| Formula | Case | Method | Remark | Result |
|---|---|---|---|---|
| neutral Si–O bond hydrolysis in SiF₃–OSiH₃ (SiO₂ cluster model) in water | in neat water with 3 additional explicit waters, associative route | LC-ωPBE-D3(BJ)/SMD//B3LYP-D4 | this method missed its lab check; the change with temperature is unreliable | log10 k (Eyring, per bond, k in s⁻¹, 80 °C, pure water) 7.0; log10 k (Eyring, per bond, k in s⁻¹, 160 °C, pure water) 6.8 |
| aqueous Ge(SiH₃)(OH)₂-SiH₃ + F⁻ reaction (Ge–Si cleavage, SiGe cluster model) | no further explicit waters, etchant at 1 mol/L, associative path | r2SCAN-D4/SMD//B3LYP-D4 | this method missed its lab check; the change with temperature is unreliable; with so few waters the separated reactants lie too high, so the etchant seems too reactive; ωB97M-V's barriers for Ge and SiGe are far above those from measured etch rates | log10 of the Eyring rate constant per bond (s⁻¹) at 80 °C and 1 M etchant 1.8 |
| aqueous Si(OH)₃-NHBH₂ + F⁻ reaction (Si–N cleavage, SiBN cluster model) | 3 extra explicit H2O, [etchant] = 1 M, associative pathway | DLPNO-CCSD(T)/CBS//B3LYP-D4 plus ωB97M-V/SMD solvation | this method missed its lab check; the change with temperature is unreliable; ωB97M-V's Si-N barriers are far below those from measured etch rates | log10 of the Eyring rate constant per bond (s⁻¹) at 80 °C and 1 M etchant -2.9 |
| reaction Ge(GeH₃)₂(OH)-GeH₃ + H2O (Ge-Ge cleavage, aqueous, Ge cluster model) | model with 3 extra explicit waters, reacting directly in pure water without forming an adduct | PBE0-D3(BJ)/SMD//B3LYP-D4 | this method missed its lab check; the change with temperature is unreliable; rough, as its top isn't a saddle; ωB97M-V's barriers for Ge and SiGe are far above those from measured etch rates | log10 k (Eyring, per bond, k in s⁻¹, 80 °C, pure water) -10.0; log10 k (Eyring, per bond, k in s⁻¹, 160 °C, pure water) -7.3 |
| the aqueous cleavage of the Sn-O bond of Sn(CH3)(OH)2-OSn(OH)2CH3 (a cluster model of a tin-oxo resist) by acid hydrolysis with H3O⁺ | 3 further explicit waters, etchant at 1 mol/L, hydrolysis | LC-ωPBE-D3(BJ)/SMD//B3LYP-D4 | this method missed its lab check; the change with temperature is unreliable; rough, as its top isn't a saddle; the metal has fewer neighbors than in many solids, so may react far more easily than its film; the metal may hold too few waters; ωB97M-V's barriers on metals are below measured ones; forms with a further bridge, which can be much lower, were left out | log10 of the Eyring rate constant per bond (s⁻¹) at 80 °C and 1 M etchant 11.0; log10 of the Eyring rate constant per bond (s⁻¹) at 160 °C and 1 M etchant 10.7 |
| the aqueous cleavage of the Ge-O bond of Ge(OH)F2-OGe(OH)3 (a cluster model of GeO2) by HF with H3O⁺ | 3 further explicit waters, etchant at 1 mol/L, its parts already together, associative path | PBE0-D3(BJ)/SMD//B3LYP-D4 | this method missed its lab check; the change with temperature is unreliable | common logarithm of the transition-state theory (TST) rate per bond per second with 1 molar pre-associated etchant at 80 °C 7.3 |
| the aqueous cleavage of the Si-Si bond of SiH2F-SiH3 (a cluster model of silicon) by HF2⁻ | 3 further explicit waters, etchant at 1 mol/L, associative path | r2SCAN-D4/SMD//B3LYP-D4 | this method missed its lab check; the change with temperature is unreliable | log10 of the Eyring rate constant per bond (s⁻¹) at 80 °C and 1 M etchant 1.9 |
| aqueous cleavage of the Si-F bond of Si(OSiH3)3-F (a cluster model of fluorinated SiO2) by OH⁻ | 3 extra explicit H2O, [etchant] = 1 M, associative pathway | LC-ωPBE-D3(BJ)/SMD//B3LYP-D4 | this method missed its lab check; the change with temperature is unreliable; rough, as its top isn't a saddle | log10 of the Eyring rate constant per bond (s⁻¹) at 80 °C and 1 M etchant 4.2 |
| the aqueous cleavage of the Ge-O bond of Ge(OH)F2-OGe(OH)3 (a cluster model of GeO2) by H3PO4 | 3 further explicit waters, etchant at 1 mol/L, associative path | r2SCAN-D4/SMD//B3LYP-D4 | this method missed its lab check; the change with temperature is unreliable | log10 of the Eyring rate constant per bond (s⁻¹) at 80 °C and 1 M etchant 7.8; log10 of the Eyring rate constant per bond (s⁻¹) at 160 °C and 1 M etchant 8.6 |
| Si-F acid hydrolysis of SiH₂(SiH₃)-F with H₃O⁺ (halogen-etched Si cluster model, aqueous) | 3 extra explicit H2O, [etchant] = 1 M, associative pathway | ωB97M-V/C-PCM//B3LYP-D4 | this method missed its lab check; the change with temperature is unreliable; probably too high, as the hydronium must stay beside the bond | log10 of the Eyring rate constant per bond (s⁻¹) at 80 °C and 1 M etchant 0.0; log10 of the Eyring rate constant per bond (s⁻¹) at 160 °C and 1 M etchant 0.7 |
| aqueous GeCl(OH)₂-OGeH₃ + F⁻ reaction (Ge–O cleavage, GeO₂ cluster model) | 3 extra explicit H2O, [etchant] = 1 M, associative pathway | LC-ωPBE-D3(BJ)/SMD//B3LYP-D4 | this method missed its lab check; the change with temperature is unreliable | log10 of the Eyring rate constant per bond (s⁻¹) at 80 °C and 1 M etchant 1.4 |
| aqueous oxidation of the Si-Si bond of SiF-Si across the dimer of a nine-atom cage cut from Si(100) and capped with H (a cluster model of silicon) by H2O2 | reactants plus 3 explicit H2O, etchant conc. 1 M, multistep oxidative route | r2SCAN-D4/SMD//B3LYP-D4 | this method missed its lab check; the change with temperature is unreliable | log10 of the Eyring rate constant per bond (s⁻¹) at 80 °C and 1 M etchant 4.0 |
| the aqueous cleavage of the Si-O bond of Si(OH)2-O in the ring Si(OH)2O(Si(OH)2O)2 (a cluster model of strained SiO2) by OH⁻ | 3 further explicit waters, etchant at 1 mol/L, associative path | r2SCAN-D4/SMD//B3LYP-D4 | this method missed its lab check; the change with temperature is unreliable | log10 of the Eyring rate constant per bond (s⁻¹) at 80 °C and 1 M etchant 5.2 |
| the aqueous cleavage of the Si-C bond of Si(OH)F2-CH3 (a cluster model of a low-k organosilicate) by acid hydrolysis with H3O⁺ | 3 further explicit waters, etchant at 1 mol/L, associative path | LC-ωPBE-D3(BJ)/SMD//B3LYP-D4 | this method missed its lab check; the change with temperature is unreliable; probably too high, as the hydronium must stay beside the bond | log10 of the Eyring rate constant per bond (s⁻¹) at 80 °C and 1 M etchant -16.6; log10 of the Eyring rate constant per bond (s⁻¹) at 160 °C and 1 M etchant -12.9 |
| aqueous cleavage of the Ta-N bond of TaO(OH)2-NHTaO(OH)2 (a cluster model of the oxidised surface of a nitride of Ta) by HO2⁻ (keeping its O-O bond) | 3 extra explicit H2O, [etchant] = 1 M, incoming ligand coordinates to the metal first | r2SCAN-D4/SMD//B3LYP-D4 | this method missed its lab check; the change with temperature is unreliable; a lower path may exist; the metal has fewer neighbors than in many solids, so may react far more easily than its film; the metal may hold too few waters; ωB97M-V's barriers on metals are below measured ones; forms with a further bridge, which can be much lower, were left out | log10 of the Eyring rate constant per bond (s⁻¹) at 80 °C and 1 M etchant 4.6 |
| aqueous cleavage of the Ti-N bond of Ti(OH)3-NH2 (a cluster model of the oxidised surface of a nitride of Ti) by HO2⁻ (keeping its O-O bond) | 3 extra explicit H2O, [etchant] = 1 M, incoming ligand coordinates to the metal first | LC-ωPBE-D3(BJ)/SMD//B3LYP-D4 | this method missed its lab check; the change with temperature is unreliable; the metal has fewer neighbors than in many solids, so may react far more easily than its film; the metal may hold too few waters; ωB97M-V's barriers on metals are below measured ones | log10 of the Eyring rate constant per bond (s⁻¹) at 80 °C and 1 M etchant 6.3 |
| aqueous cleavage of the Si-C bond of Si(OH)3-CH2NH2 (a cluster model of a low-k film, as made or after a plasma) by HF2⁻ | 3 extra explicit H2O, [etchant] = 1 M, associative pathway | DLPNO-CCSD(T)/CBS//B3LYP-D4 plus ωB97M-V/SMD solvation | this method missed its lab check; the change with temperature is unreliable; B3LYP-D4 and ωB97M-V disagree, so the saddle may be misplaced | log10 of the Eyring rate constant per bond (s⁻¹) at 80 °C and 1 M etchant -2.7 |
| zirconium silicate model compound Si(OH)₃-OZr(OH)₃ undergoing Si–O rupture through acidic hydrolysis with H₃O⁺ in aqueous medium | 3 extra explicit H2O, [etchant] = 1 M, associative pathway | LC-ωPBE-D3(BJ)/SMD//B3LYP-D4 | this method missed its lab check; the change with temperature is unreliable; the metal has fewer neighbors than in many solids, so may react far more easily than its film; the metal may hold too few waters; forms with a further bridge, which can be much lower, were left out | log10 of the Eyring rate constant per bond (s⁻¹) at 80 °C and 1 M etchant 1.5; log10 of the Eyring rate constant per bond (s⁻¹) at 160 °C and 1 M etchant 3.4 |
| aqueous reaction Si(NH₂)₂(OH)-NHSiH₃ + F⁻ (Si–N cleavage, SiN_x cluster model) | 3 extra explicit H2O, [etchant] = 1 M, associative pathway | DLPNO-CCSD(T)/CBS//B3LYP-D4 plus ωB97M-V/SMD solvation | this method missed its lab check; the change with temperature is unreliable; ωB97M-V's Si-N barriers are far below those from measured etch rates | log10 of the Eyring rate constant per bond (s⁻¹) at 80 °C and 1 M etchant -0.2 |
| the aqueous oxidation of the Si-H bond of Si(BH3⁻)(SiH3)(OH)-H (a cluster model of silicon with boron) by peracetic acid | 3 further explicit waters, etchant at 1 mol/L, one-step oxidation | PBE0-D3(BJ)/SMD//B3LYP-D4 | this method missed its lab check; the change with temperature is unreliable; B3LYP-D4 and ωB97M-V disagree, so the saddle may be misplaced | log10 of the Eyring rate constant per bond (s⁻¹) at 80 °C and 1 M etchant -0.6 |
| HO₂⁻-mediated Ge–H bond oxidation of the SiGe model cluster Ge(SiH₃)F₂–H in aqueous solution | reactants plus 3 explicit H2O, etchant conc. 1 M, multistep oxidative route | LC-ωPBE-D3(BJ)/SMD//B3LYP-D4 | this method missed its lab check; the change with temperature is unreliable; ωB97M-V's barriers for Ge and SiGe are far above those from measured etch rates | log10 of the Eyring rate constant per bond (s⁻¹) at 80 °C and 1 M etchant -8.9 |
| aqueous Si-N acid hydrolysis of SiF₃-NH₂ (SiN cluster model) with H₃O⁺ | 3 extra explicit H2O, [etchant] = 1 M, associative pathway | DLPNO-CCSD(T)/CBS//B3LYP-D4 plus ωB97M-V/SMD solvation | this method missed its lab check; the change with temperature is unreliable; probably too high, as the hydronium must stay beside the bond; ωB97M-V's Si-N barriers are far below those from measured etch rates | log10 of the Eyring rate constant per bond (s⁻¹) at 80 °C and 1 M etchant 2.0; log10 of the Eyring rate constant per bond (s⁻¹) at 160 °C and 1 M etchant 2.1 |
| OH⁻-induced Si–Si cleavage of SiH(SiH₃)(OH)-SiH₃ in water (cluster model for Si) | 3 extra explicit H2O, [etchant] = 1 M, associative pathway | r2SCAN-D4/SMD//B3LYP-D4 | this method missed its lab check; the change with temperature is unreliable | log10 of the Eyring rate constant per bond (s⁻¹) at 80 °C and 1 M etchant 4.6 |
| reaction in water of the HF₂⁻ anion with the silicon nitride model compound Si(NHSiH₃)(NH₂)₂-NHSiH₃ to break the Si–N bond | 3 extra explicit H2O, [etchant] = 1 M, associative pathway | r2SCAN-D4/SMD//B3LYP-D4 | this method missed its lab check; the change with temperature is unreliable; probably overstates the barrier, as another protonated group would leave first; ωB97M-V's Si-N barriers are far below those from measured etch rates | log10 of the Eyring rate constant per bond (s⁻¹) at 80 °C and 1 M etchant 4.6 |
| the aqueous cleavage of the Sn-O bond of Sn(OH)3-OIn(OH)2(H2O) (a cluster model of an oxide of In, Ga, Zn or Sn, such as IGZO or ITO) by oxalic acid | 3 further explicit waters, etchant at 1 mol/L, a path on which the metal first binds the new group | ωB97M-V/C-PCM//B3LYP-D4 | this method missed its lab check; the change with temperature is unreliable; the metal has fewer neighbors than in many solids, so may react far more easily than its film; the metal may hold too few waters; ωB97M-V's barriers on metals are below measured ones; forms with a further bridge, which can be much lower, were left out | log10 of the Eyring rate constant per bond (s⁻¹) at 80 °C and 1 M etchant 1.8 |
| Si–Cl scission by aqueous OH⁻ in Si(OSiH₃)(OH)₂-Cl (cluster model for residual chlorine in SiO₂) | adduct-free direct pathway, 1 M etchant, 3 added explicit waters | ωB97M-V/C-PCM//B3LYP-D4 | this method missed its lab check; the change with temperature is unreliable | log10 of the Eyring rate constant per bond (s⁻¹) at 80 °C and 1 M etchant 6.1 |
| the aqueous cleavage of the Sn-O bond of Sn(OH)3-OSn(OH)3 (a cluster model of SnO2) by HF2⁻ | 3 further explicit waters, etchant at 1 mol/L, a path on which the metal first binds the new group | r2SCAN-D4/SMD//B3LYP-D4 | this method missed its lab check; the change with temperature is unreliable; the metal has fewer neighbors than in many solids, so may react far more easily than its film; the metal may hold too few waters; ωB97M-V's barriers on metals are below measured ones; forms with a further bridge, which can be much lower, were left out | log10 of the Eyring rate constant per bond (s⁻¹) at 80 °C and 1 M etchant 6.2 |
| aqueous oxidation of the Si-H bond of Si(SiH3)(NH2)(OH)-H (a cluster model of silicon with nitrogen) by peracetic acid | reactants plus 3 explicit H2O, etchant conc. 1 M, multistep oxidative route | PBE0-D3(BJ)/SMD//B3LYP-D4 | this method missed its lab check; the change with temperature is unreliable; probably overstates the barrier, as another protonated group would leave first | log10 of the Eyring rate constant per bond (s⁻¹) at 80 °C and 1 M etchant 6.2 |
| aqueous cleavage of the P-O bond of PO(OH)2-OPO(OH)2 (a cluster model of phosphosilicate glass) by water (helped by H3PO4) | adduct-free direct pathway, 1 M etchant, 3 added explicit waters | r2SCAN-D4/SMD//B3LYP-D4 | this method missed its lab check; the change with temperature is unreliable | log10 of the Eyring rate constant per bond (s⁻¹) at 80 °C and 1 M etchant -3.5; log10 of the Eyring rate constant per bond (s⁻¹) at 160 °C and 1 M etchant -0.3 |
| breaking of the Zr-O bond in a cluster model of ZrO₂, Zr(OH)₂F-OZr(OH)₃, by HF with H₃O⁺ participation in the aqueous phase | with 3 extra waters treated explicitly, 1 mol L⁻¹ preassembled etchant, metal first coordinates the incoming group | ωB97M-V/C-PCM//B3LYP-D4 | this method missed its lab check; the change with temperature is unreliable; the metal has fewer neighbors than in many solids, so may react far more easily than its film; the metal may hold too few waters; ωB97M-V's barriers on metals are below measured ones; forms with a further bridge, which can be much lower, were left out | common logarithm of the transition-state theory (TST) rate per bond per second with 1 molar pre-associated etchant at 80 °C 1.6 |
| Y-O bond breaking by HF(aq) in Y₂O₃ modeled as an Y(OH)₂(H₂O)-OY(OH)₂(H₂O) cluster | 3 extra explicit H2O, [etchant] = 1 M, incoming ligand coordinates to the metal first | PBE0-D3(BJ)/SMD//B3LYP-D4 | this method missed its lab check; the change with temperature is unreliable; the metal has fewer neighbors than in many solids, so may react far more easily than its film; the metal may hold too few waters; ωB97M-V's barriers on metals are below measured ones; forms with a further bridge, which can be much lower, were left out | log10 of the Eyring rate constant per bond (s⁻¹) at 80 °C and 1 M etchant 8.5 |
| wet-etch reaction in which aqueous H₃O⁺ hydrolyzes the Si-O bond of Si(OH)₃-OPO(OH)₂ (a molecular model of phosphosilicate glass) | 3 extra explicit H2O, [etchant] = 1 M, associative pathway | r2SCAN-D4/SMD//B3LYP-D4 | this method missed its lab check; the change with temperature is unreliable; probably too high, as the hydronium must stay beside the bond | log10 of the Eyring rate constant per bond (s⁻¹) at 80 °C and 1 M etchant 4.2; log10 of the Eyring rate constant per bond (s⁻¹) at 160 °C and 1 M etchant 3.7 |